DFT results

yavapaiite-type BaMo(PO4)2; r2SCAN+U; volume expansion upon Li insertion: 1.2 %; V_avg for Li intercalation: 2.95 V; mean binding energy of lithium in the interstices: 2.95 eV/atom; energy of the Li-filled structure relative to competing phases: -9 meV atom⁻¹; average Li intercalation voltage: 2.95 V
Ni4CoO8 (C2/m); r2SCAN+U; volume expansion upon Li insertion: 1.3 %; V_avg for Li intercalation: 3.95 V; mean binding energy of lithium in the interstices: 3.95 eV/atom; number of Li atoms inserted per formula unit: 1; energy of the Li-filled structure relative to competing phases: 59 meV atom⁻¹
CrVO4-type VPO4 (Cmcm, No. 63); r2SCAN+U; volume expansion upon Li insertion: 9.5 %; V_avg for Li intercalation: 2.41 V; mean binding energy of lithium in the interstices: 2.41 eV/atom; number of Li atoms inserted per formula unit: 1; energy of the Li-filled structure relative to competing phases: -9 meV atom⁻¹
Mn3CrO8 (C2/m, No. 12); r2SCAN+U; volume expansion upon Li insertion: 5.1 %; V_avg for Li intercalation: 2.86 V; mean binding energy of lithium in the interstices: 2.86 eV/atom; number of Li atoms inserted per formula unit: 1; energy of the Li-filled structure relative to competing phases: 87 meV atom⁻¹
SrNi4O8 (R-3m, No. 166); r2SCAN+U; volume expansion upon Li insertion: -6.1 %; V_avg for Li intercalation: 3.14 V; mean binding energy of lithium in the interstices: 3.14 eV/atom; number of Li atoms inserted per formula unit: 2; energy of the Li-filled structure relative to competing phases: 84 meV atom⁻¹
FeInF6 (R-3, No. 148); r2SCAN+U; volume expansion upon Li insertion: 4.9 %; V_avg for Li intercalation: 3.25 V; mean binding energy of lithium in the interstices: 3.25 eV/atom; number of Li atoms inserted per formula unit: 1; energy of the Li-filled structure relative to competing phases: 40 meV atom⁻¹
MgFeF6 (P2_1/c, No. 14); r2SCAN+U; volume expansion upon Li insertion: 1.4 %; V_avg for Li intercalation: 6.32 V; mean binding energy of lithium in the interstices: 6.32 eV/atom; number of Li atoms inserted per formula unit: 1; energy of the Li-filled structure relative to competing phases: 40 meV atom⁻¹
γ-MnO2 (C2/m); r2SCAN+U; volume expansion upon Li insertion: 10.6 %; V_avg for Li intercalation: 3.39 V; mean binding energy of lithium in the interstices: 3.39 eV/atom; energy of the Li-filled structure relative to competing phases: 12 meV atom⁻¹; average Li intercalation voltage: 3.39 V
SrMn(PO4)2 (C2/c); r2SCAN+U; volume expansion upon Li insertion: 6.5 %; V_avg for Li intercalation: 3.54 V; mean binding energy of lithium in the interstices: 3.54 eV/atom; number of Li atoms inserted per formula unit: 1; energy of the Li-filled structure relative to competing phases: 29 meV atom⁻¹
α-FeF3; r2SCAN+U; volume expansion upon Li insertion: 3.5 %; V_avg for Li intercalation: 3.30 V; mean binding energy of lithium in the interstices: 3.30 eV/atom; number of Li atoms inserted per formula unit: 0.5; energy of the Li-filled structure relative to competing phases: 26 meV atom⁻¹